crystal, symmetry, method, result
Sc₆MnSn₂ intermetallic, P-62m, r2SCAN meta-GGA, per-atom electron population of the occupied Sc(3d) states 1.8; centre of gravity of the occupied Sc 3d states with respect to the Fermi energy -1.18 eV; per-atom electron population of the occupied Mn(3d) states 5.6; centre of gravity of the occupied Mn 3d states with respect to the Fermi energy -2.68 eV; per-atom electron population of the occupied Sn(5s) states 1.4; centre of gravity of the occupied Sn 5s states with respect to the Fermi energy -7.54 eV
Zr₄O₅N₂, P1, r2SCAN meta-GGA, "per-atom electron population of the occupied Zr(4d) states 1.8; zirconium 4d band centre (filled states only, valence band top at zero) -3.84 eV; per-atom electron population of the occupied O(2p) states 4.9; oxygen 2p band centre (filled states only, valence band top at zero) -3.73 eV; per-atom electron population of the occupied N(2p) states 4.2; nitrogen 2p band centre (filled states only, valence band top at zero) -1.85 eV"